Computed values

BeFeF4 (space group I41/amd) / r2SCAN+U / magnetic moment 0.00 μB per atom
TlLuSI2 (space group Pnma) / DFT-PBE / formation energy -1.29 eV per atom